According to PBE, MgSiN₂ (magnesium silicon nitride) (R3̄m, rhombohedral) has a volume per atom of 8.6 Å³ per atom. At the PBEsol level, Pt₂GaAl₂ (P3m1, trigonal) shows a formation energy from the elements of -0.87 eV atom⁻¹. According to WC, ordered Sc₀.₇₅In₀.₂₅N (Cmmm, orthorhombic) (+2.4% isotropic strain within the (001) plane) has an average electron effective mass of 0.28 m_0. At the revPBE+D3(BJ) level, sinoite (disilicon dinitride oxide) (+0.5% isotropic strain within the (001) plane) shows an energy relative to the unstrained structure of 0.415 meV/atom and an average in-plane stress (tensile positive) of 1.135 GPa.